Q: What does r2SCAN+rVV10 give for the etch step (*O)2Si(OH)2 + HF(g) → (*O)2SiF(OH) + H2O(g) (HF replacing OH) on hydroxylated α-quartz SiO2(0001) with 9.7 geminal silanols per nm² (1.44 nm² slab cell) (remark: this method missed its lab check on barriers)?
A: The ΔE‡ relative to the adsorbed state is 1.04 eV, the ΔETS (relative to the separated reactants) is 0.46 eV and the barrier for the reverse step, starting from the adsorbed products is 1.04 eV.

Task: estimate the r2SCAN result for the point defect H_i in ordered Hf0.5Zr0.5O2 (No. 7) (polar orthorhombic phase, Hf and Zr in alternate (001) planes, charge -1, C1 symmetry, local vibrational mode: the 2nd highest of 3).
Answer: H→D isotope shift of the defect's harmonic vibrational frequency -358.7 cm^-1 and ratio of harmonic wavenumbers before and after replacing the H atom in the defect with deuterium 1.381

Q: What does PBEsol give for one Ir adatom on strained W(110) (εxx = εyy = +1.5%) (remark: not checked against measurements)?
A: The lowest hopping diffusion barrier is 0.892 eV.

Q: What does r2SCAN+rVV10 give for the (100) 180° DW in polar Pca21-phase Hf0.5Zr0.5O2 (with the tetragonal pattern reversed and the polar layers shifted by half a cell, cations ordered in planes that alternate along c) (remark: not checked against measurements)?
A: The polarisation jump ΔP across the wall, oxygen not leaving its cation tetrahedron is 107.8 μC/cm2 and the interfacial expansion normal to the DW is -12 pm.

Task: estimate the r2SCAN result for a Zn atom (bonded to 4 O; 3.03 Å from the defect) at an O vacancy holding two H (charge 0; as two H on metals; the missing O was bonded to 1 In, 1 Ga and 2 Zn; nearest metals Zn at 2.0 Å, Zn at 2.0 Å, Ga at 2.5 Å, In at 2.8 Å and Zn at 3.1 Å) in a-InGaZnO (In:Ga:Zn = 2:1:2) (remark: such values missed their lab check; a learned potential made the glass; includes a lasting rearrangement of the glass).
Answer: C_Q(⁶⁷Zn) -19.6 MHz and asymmetry parameter η of the electric field gradient tensor 0.24

Q: What does HSE06 + Boltzmann transport with a constant mean free path give for YIr3 (R-3m) (r2SCAN structure) (remark: the same calculation in r2SCAN missed its lab check)?
A: The ordinary low-field Hall coefficient RH for B ∥ a at 295 K (negative for electrons) is 1.41 ×10⁻¹⁰ m³/C, the ordinary part of the weak-field Hall coefficient at 295 K for H//c (RH < 0 if electron-like) is 0.203 ×10⁻¹⁰ m³/C and the orientationally averaged weak-field ordinary Hall coefficient at 295 K is 1.01 ×10⁻¹⁰ m³/C.

Q: What does LAK on r2SCAN geometries give for a Zn atom (bonded to 4 O; 3.80 Å from the defect) at interstitial H (charge +1; as a hydroxyl; nearest metals Zn at 2.2 Å, Ga at 2.3 Å, In at 2.4 Å, In at 2.6 Å and Zn at 2.7 Å) in a-InGaZnO4 (remark: such values missed their lab check; a learned potential made the glass)?
A: The C_Q(⁶⁷Zn) is -20.3 MHz.

Task: estimate the r2SCAN+rVV10 result for perovskite SrTiO3 with 1 La_Sr and 1 Na_Sr substitutions in 4 formula units (most stable arrangement identified, P1 cell fully relaxed at 0 GPa) (remark: not checked against measurements; its symmetry isn't settled).
Answer: effective CN of Na atoms 10.1, maximum displacement d_max of Na from its ideal site 0.05 Å, mean lanthanum–ligand distance 2.633 Å, minimum La bond distance d_min 2.521 Å, effective CN of La atoms 10.5 and maximum displacement d_max of La from its ideal site 0.03 Å

Q: What does LAK ΔSCF on r2SCAN geometries give for a Hf atom (bonded to 4 O at 2.02 to 2.12 Å and 2 Mo at 2.96 to 3.32 Å; 2.6 Å into the monoclinic HfO2(010) from the electrode's outer plane) in a stack of monoclinic HfO2(010) between Mo(110) electrodes (remark: atoms' shifts narrowly missed their lab check; one small model of the interface; a final state screened by an electron from the metal, up to 1 eV under the poorly screened one; the oxide's binding energies are probably too high)?
A: The Hf 4f binding energy relative to gas-phase HfF4 (solid referenced to the Fermi level, gas to the vacuum level) is -9.40 eV.

Q: What does HSE06 on r2SCAN geometries give for a Ga atom (neighbours O at 1.84, 1.90, 1.91 and 2.00 Å; nearest metal Ga at 2.88 Å; 2.26 Å from the defect) at an O vacancy (charge +2; the missing O was bonded to 3 Ga; nearest metals Ga at 2.3 Å, Ga at 2.4 Å, Ga at 2.7 Å, Ga at 3.0 Å and Ga at 3.3 Å) in a-Ga2O3 (remark: such values missed their lab check; a learned potential made the glass)?
A: The ⁷¹Ga quadrupolar coupling constant C_Q is 53.3 MHz and the asymmetry parameter η of the electric field gradient tensor is 0.38.

Q: What does harmonic transition-state theory on rev-vdW-DF2 give for CHOH* → HCO* + H* on the Mo/N-terminated β-Mo2N(001) surface (remark: this method missed its lab check on barriers)?
A: The log10(k_rev/s⁻¹) at 300 °C, per site at unit coverages is -2.2.

Q: What does LAK give for Be2Nb3 (No. 127) (remark: not checked against measurements)?
A: The G/A (ballistic) across (001) is 0.897 ×10¹⁵ S/m², the G/A (ballistic) across (100) is 0.743 ×10¹⁵ S/m², the G/A (ballistic) across (110) is 0.682 ×10¹⁵ S/m², the G/A (ballistic) across (101) is 0.879 ×10¹⁵ S/m², the G/A (ballistic) across (111) is 0.856 ×10¹⁵ S/m² and the direction-averaged specific Sharvin conductance is 0.795 ×10¹⁵ S/m².

Q: What does ωB97M-V without VV10//ωB97X-D3(BJ) give for gaseous TaCl4(NEtMe) (name: tetrachloro(ethylmethylamido)tantalum) (remark: not checked against measurements)?
A: The mean static electronic polarizability volume α′ is 22.0 Å^3.

Task: estimate the RPBE on rescaled r2SCAN geometries result for an unsupported 1.17-nm-thick nanosheet with (001) faces, made of AsTa (No. 109) (asymmetric slab of 8 atomic layers, Ta-terminated top surface) (remark: not checked against measurements).
Answer: E − E_bulk per atom at 0 K 0.360 eV/atom and excess energy per unit nominal surface area at 0 K 1.91 J m-2

Q: What does LAK + Boltzmann transport with a constant relaxation time give for A15 GeMo3 (r2SCAN-optimized geometry) (remark: the same calculation in r2SCAN missed its lab check on Hall coefficients for a constant mean free path; the mean Hall coefficient's sign depends on the scattering that is assumed)?
A: The ordinary Hall effect (OHE) coefficient at 295 K (weak field, negative for electrons) is 0.307 ×10⁻¹⁰ m³/C.

Q: What does ωB97M(2)//PBE0-D3(BJ) give for the gas-phase reaction Mo(CO)5(PH3) → Mo(CO)5 + PH3 (remark: this method missed its lab check)?
A: The bond dissociation enthalpy at 298 K is 149.1 kJ/mol.

Q: What does r2SCAN+rVV10 give for benzaldehyde adsorbed on 4H-SiC(0001), with one OH on each top Si atom (undissociated, 1.02 molecules/nm²) (remark: an idealized termination)?
A: The q_ads (Bader, net) is 0.03 e and the change in vacuum level on adsorption is -0.20 eV.

Task: estimate the LAK on r2SCAN geometries result for a Zn atom (bonded to 4 O; 3.08 Å from the defect) at an O vacancy holding one H (charge -1; as H on metal; the missing O was bonded to 1 In and 3 Zn; nearest metals Zn at 1.5 Å, Zn at 1.8 Å, In at 2.0 Å, Zn at 2.5 Å and Zn at 3.1 Å) in amorphous In-Zn-O with In:Zn = 1:3 (remark: such values missed their lab check; a learned potential made the glass; it may ionize in a larger cell; metals trap two of the electrons, and in HSE06 such forms are almost never as stable as charge +1).
Answer: C_Q(⁶⁷Zn) 15.9 MHz

Task: estimate the ωB97M-V//r2SCAN+rVV10 result for the reaction AlCl3(CO)* + 3 H* (on O) → Al vacancy holding 3 H + AlCl3(CO)(g) at a top Al atom (originally bonded to 3 O) on bare α-Al2O3(0001) (1.37 nm² cell) (remark: not checked against measurements; a state may be metastable).
Answer: E_des(etch product) 2.78 eV

Task: estimate the PBEsol result for the band of the Si-Cl stretch of Cl bonded to Si (mixed with the motion of the slab's own bonds; one mode per cell) at the reacting site before the step Cl* + H* → HCl(g) (with both atoms from the first of two neighbouring top atoms that aren't dimerised (SiH-Cl and GeH-H); each site atom also has an outer H) on otherwise H-covered Si(001)-2×1 (2.4 nm² cell) (remark: not checked against measurements; rough, from few k-points).
Answer: total in-plane IR intensity per cell (both components added) 8.6 km/mol

Task: estimate the optB88-vdW//rev-vdW-DF2 result for SiFCH3* -> SiCH3* + F* on RhSi(011) with the MnP structure, Si-terminated, in the b < a < c setting (remark: not checked against measurements).
Answer: ΔE of reaction with adsorbates at infinite separation 0.03 eV

Task: estimate the r2SCAN result for an unsupported 1.05-nm-thick nanosheet with (100) faces, made of AlIr (No. 221) (7 atomic layers, Al-terminated on both sides, T = 300 K, transport along [010]) (remark: not checked against measurements; magnetic here, unlike the bulk, perhaps spuriously).
Answer: ballistic-limit G/W (chemical potential shift Δμ = -0.2 eV) 5.90 G₀/nm, ballistic-limit G/W (chemical potential shift Δμ = -0.1 eV) 5.80 G₀/nm, ballistic-limit G/W (chemical potential shift Δμ = +0.1 eV) 6.81 G₀/nm and ballistic-limit G/W (chemical potential shift Δμ = +0.2 eV) 7.73 G₀/nm

Task: estimate the r2SCAN result for O solute atom at the Σ3 (111) symmetric tilt grain boundary about [1-10] in fcc Ir (solute replacing Ir at 0.4 Å from the GB plane, coverage of 1 atom per 0.77 nm²) (remark: this method missed its lab check; the solute relaxes over 1 Å off that site).
Answer: energy of the segregated solute minus that of the solute on a substitutional site in bulk Ir 0.02 eV

Task: estimate the PBE0-D3(BJ)//ωB97X-D3(BJ) result for the gas-phase reaction e + TiClBr → TiBr + Cl⁺ + 2e (remark: not checked against measurements).
Answer: minimum energy thermochemically required for the reaction at 0 K 17.91 eV